Calculated properties

With r2SCAN shifted to the HSE06 gap, we obtain for calcium hafnate in P4mm, No. 99 a long-wavelength refractive index of 1.92, a high-frequency dielectric constant of 3.70, a 589 nm refractive index of 1.96, a double refraction at long wavelengths of 0.011, a birefringence at a wavelength of 589 nm of 0.012 and a νd of 41.